DFT results

Ba2MgSe2I2 (I4/mmm); SevenNet-0 (machine-learned potential); formation energy -1.80 eV/atom
ordered Mg0.5Hg0.5S (R-3m, no. 166); PET-OMAD-S+D3(BJ) (machine-learned potential); formation energy -0.84 eV/atom
HfRh4SiZn2 (P4/mmm, no. 123); SCAN; formation energy -0.87 eV/atom
Ge2PdYZn (I-4m2, no. 119); BEEF-vdW; formation energy -0.59 eV/atom
ordered Mg0.25Zn0.75Se0.75Te0.25 (Pmm2, no. 25); DFT-LDA; formation energy -0.71 eV/atom
As4CdGa4Te (R3m, no. 160); optB88-vdW; formation energy -0.30 eV/atom
Ag2AuHf (I4/mmm, no. 139); DFT (PBEsol); formation energy -0.17 eV/atom
Ti2Mo2N3 (I4/mmm); hybrid DFT (HSE06); formation energy -1.11 eV/atom